potassium palladium sulfide (KPd2S3) in R-3m, no. 166 | r²SCAN, of the electrons alone | RI 2.933
zirconium oxide (ZrO2) in Pnma, no. 62 | r²SCAN, of the electrons alone, at long wavelengths | RI 2.180 | birefringence Δn 0.108; vs experiment: ZrO2 (baddeleyite, P21/c): size of the birefringence = 0.07 (greatest minus least index); ZrO2 (phase not stated): refractive index = 2.05 (at 525 nm, approximate, for 500-550 nm)